Computed values

| Compound | System | Functional | Theoretical smallest direct gap [eV] |
|---|---|---|---|
| BiAlO3 | (001) slab, thickness t ≈ 10 Å (ordered-cell indices), La substitution at the outermost Bi sites | HSE06 | 4.370 |